First-principles data

| formula | symmetry | theory | result |
|---|---|---|---|
| WMo | Cmmm, No. 65 | PBEsol with spin–orbit coupling | intraband plasma frequency Ω_p 7.8 eV; rms electron speed at E_F 0.85 ×10⁶ m/s; Allen–Dynes logarithmically averaged phonon energy 21 meV; coupling-weighted RMS phonon energy 23 meV; product λ⟨ω²⟩ of electron-phonon coupling strength and mean-square phonon energy 180 meV²; phonon energy ħω where cumulative λ(ω) reaches λ/2 22 meV |
| CaRh3B2 | P6/mmm | DFT-r2SCAN | plasma frequency along the a axis 3.4 eV; ħω_p,c 4.5 eV |
| Hf4C3N | Pm-3m, No. 221 | DFT-r2SCAN | intraband plasma frequency Ω_p 5.0 eV; rms electron speed at E_F 0.86 ×10⁶ m/s; spin-summed density of states at the Fermi energy 0.16 per eV per atom; electron-phonon coupling strength 0.34; λ_tr 0.40; energy below which phonons contribute 50% of the transport coupling constant λ_tr 56 meV |
| MnCoIrGe | F-43m, No. 216 | DFT-PBEsol | ω_p for majority-spin electrons 4.5 eV; majority-spin density of states at the Fermi level 0.26 per eV per atom; majority-spin electron–phonon coupling constant λ 0.33; spin-resolved λ_tr for the majority channel 0.33 |